DFT results

Ba2Ir3O9 in I23, Sb substituting for Ir, 1 in 6 by r2SCAN+D3(BJ) -> N(E) within ~0.4 eV of EF 0.446 states/eV per atom
ScZrPd6 in P4/mmm by DFT-r2SCAN -> unit cell dimension a 3.987 Å, c 7.990 Å
Ba2Cu2SSe2 in C2/m, monoclinic, Ni-for-Cu substitution (Ni(Cu)), 1 of 8 replaced by r2SCAN+rVV10 (remark: doubtful: it includes the strain energy of another functional's geometry) -> ΔE_sub 0.6 eV
TeAs2 in P-3m1, trigonal, neutral Te-site vacancy (V(Te)) (6-fold site), supercell of 63 atoms by r2SCAN0 (remark: doubtful) -> computed largest eigenvalue gap in the neighborhood of the Fermi level 0.710 eV, computed HOMO-LUMO gap 0.710 eV
HfTa2Co4Ge2Si2 in Immm, orthorhombic by PET-OMat-S (machine-learned potential) -> average volume per atom 14 Å³ per atom
Y2ScCu3 in P4/mmm, tetragonal, (110) surface plane, 9.5 Å thick film by DFT-r2SCAN -> N(E) within ~0.2 eV of EF 0.858 states/eV per atom
CaPtPdGa2 in P4/nmm, (100) surface, 4.1 Å film by DFT-r2SCAN -> specific surface energy 1.1 J/m²
TlMnSbI6 in P312, trigonal, (11-20) surface plane, 11.3 Å thick film by DFT-r2SCAN -> conduction band minimum below the vacuum level 4.1 eV
Li2Sb in P-62c, hexagonal, As-for-Sb substitution (As(Sb)) (11-fold site), 1 of 12 replaced by MACE-MPA-0 (machine-learned potential) -> ΔE_sub -0.1 eV
SrMg5S6 in C2/m, monoclinic by SCAN+rVV10 -> direction-averaged hole mass mh (harmonic mean) 0.547 mₑ
2H-WTe2 in P63/mmc, Ge substituting for W, 1 in 8 by DFT-HSE06 -> computed HOMO-LUMO gap 0.000 eV
Sn2Si5 in P1, Ge substituting for Si (site 7 of 10), 1 in 20 by DFT-PBEsol -> ΔE_sub 0.0 eV
Cs2RbTaS2Se2 in Fmm2, orthorhombic by DD-r2SCANH -> computed band gap 4.4 eV
CaLa2Ag6 in P6/mmm, (10-10) surface, 21.4 Å film by r2SCAN+SOC -> computed band gap 0.0 eV
LaAgMo2O8 in I-4, tetragonal, Zn-for-Ag substitution (Zn(Ag)), 1 of 4 replaced by DFT (LDA) (remark: doubtful: it includes the strain energy of another functional's geometry) -> ΔE_sub -0.6 eV
MgSc3S in Pm-3m, Mn substituting for Mg, 1 in 8 by DFT-PBEsol (remark: doubtful) -> N(E) within ~0.4 eV of EF 0.880 states/eV per atom